rev-vdW-DF2 predicts that trifluoroacetylacetone (enol) adsorbed on bare W(110) (coverage 0.88 per nm², intact) has a shortest bond from adsorbate O to surface W of 2.02 Å.